Crystal  Space group  System  Functional  Result
AlCd2LiSe4  I-4, #82  point defect Sn(Al), 1/5 substitution  PBEsol  net magnetic moment of the simulation cell (spin only) 0.926 Bohr magnetons; largest single-site spin moment (m_max) 0.149 Bohr magnetons
MoP  P3m1  In substituting for Mo, 1 in 18  r2SCAN  a 3.266 Å; c 3.188 Å; average nearest-neighbor distance at the 6-coordinate dopant site 2.601 Å; ΔV_atom/V_atom 2.088 %
SnSc3O  P4/mbm, #127  (100) face, 12.3 Å thick layer  r2SCAN  ⟨dNN⟩ 2.330 Å; vertical distance between the film's topmost and bottommost nuclei 11.65 Å; shortest nearest-neighbor distance 2.010 Å
InAgY4  P4/mmm, #123  (110) face, 10.0 Å thick layer  HISS  vacuum work function 3.10 eV